Calculations on Li4Ba3Sn8 (space group C2/m) with r²SCAN with spin–orbit coupling (remark: The undoped crystal's own electrons and holes change the coefficient by 10 μV/K or more up to 10²⁰ per cm³ at 300 K, up to 10²¹ at 600 K and up to 10²¹ at 900 K, and the second set's often at heavier doping and lower temperature too. Those values, of which some even have their sign reversed, hang on the overlap, and on giving electrons and holes the same relaxation time. r2SCAN can close a real gap. HSE06 gives these bands no gap) yield a thermopower S at 300 K (undoped, direction of second-highest electrical conductivity) of -11 μV K⁻¹, a thermopower S at 600 K (undoped, direction of second-highest electrical conductivity) of -12 μV K⁻¹ and a thermopower S at 900 K (undoped, direction of second-highest electrical conductivity) of -4 μV K⁻¹.